First-principles data

PBEsol gives Ti4C3N [Pm-3m] a frequency of the lowest Γ-point optical mode (negative values denote imaginary frequencies) of 296.2 cm⁻¹. PBE predicts that rock-salt zirconium(IV) carbide [Fm-3m] (under uniaxial strain of +1.5% in the [001] direction) has a frequency of the lowest Γ-point optical mode (negative values denote imaginary frequencies) of 374.4 cm⁻¹.